Simulation summary

We ran r²SCAN on r²SCAN+rVV10 geometries on a surface Mo atom (bonded to O and 10 Mo, and to 2 O of the adsorbate; 1.1 Å below the adsorbate-free surface's top heavy atom; Mo-O 2.23 Å, Mo-Mo 2.60 to 3.22 Å, Mo-adsorbate O 2.13 to 2.23 Å) beside reacted hexafluoroacetylacetone (enol) (split into C5HF6O2 (on Mo) and H (on O)) on (110) surface of molybdenum with a 2×1 superstructure of oxygen in threefold hollows at half-monolayer coverage (at a coverage of 0.89/nm²) (remark: other products may be lower) and found that its Bader effective charge of molybdenum in the ground state is 0.64 e and its Bader atomic charge q(Mo) in the core-hole final state, hole charge counted is 0.21 e. When H$_\text{i}$-F$_\text{S}$ in molybdenite (MoS$_2$) (P6$_3$/mmc) (2H stacking, cell parameters taken from experiment, defect charge 0) is calculated with r²SCAN, the q$_{Bader}$(Mo) for one atom 2.3 Å from the defect center (lower of 2 distinct values at this distance) is 1.18 e, the 2-atom average QTAIM charge for the higher-valued of 2 kinds of Mo site 2.3 Å from the defect centre is 1.37 e, the Bader effective charge of an individual S atom at a distance of 2.8 Å from the defect center is -0.68 e, the ⟨q$_{Bader}$⟩ over 2 S atoms at 3.0 Å from the defect centre is -0.61 e, the ⟨q$_{Bader}$⟩ over 2 S atoms at 3.1 Å from the defect centre is -0.64 e and the ⟨q$_{Bader}$⟩ over 2 S atoms at 3.4 Å from the defect centre is -0.59 e. When Mo$_\text{Ta}$ in cubic TaC (Fm$\bar{3}$m) is calculated with r²SCAN, the q$_{Bader}$(Mo) is 1.37 e, the Mo site moment, m(Mo) is 0.0 Bohr magnetons, the relaxation volume is -1.2 Å³ and the closest Mo-C contact is 2.23 Å. When a Mo atom (in C8H25MoN4; bonded to 4 N, and to Ru of the surface) of reacted Mo(NMe2)4 (turned into C8H25MoN4 (with H from the slab, on Ru)) on Ru(0001), with a full layer of H in fcc hollows (coverage 0.99 per nm²) is calculated with r²SCAN on r²SCAN+rVV10 geometries (remark: other products may be lower), the Bader effective charge of molybdenum in the ground state is 1.82 e, the Bader atomic charge q(Mo) in the core-hole final state, hole charge counted is 1.39 e and the number of electrons gained by the adsorbate on core-hole formation from Bader analysis, which overestimates the charge transfer is 1.18. When a Mo atom (in Cl3MoO; bonded to O and 3 Cl, and to Ni and Al of the surface) of reacted MoOCl4 (split into Cl3MoO (on Al and Ni) and Cl (on Al and Ni)) on clean (110)-oriented NiAl surface (at a coverage of 1.08/nm²) is calculated with r²SCAN on r²SCAN+rVV10 geometries (remark: other products may be lower), the Bader effective charge of molybdenum in the ground state is 1.54 e, the Bader atomic charge q(Mo) in the core-hole final state, hole charge counted is 1.12 e and the number of electrons gained by the adsorbate on core-hole formation from Bader analysis, which overestimates the charge transfer is 1.26.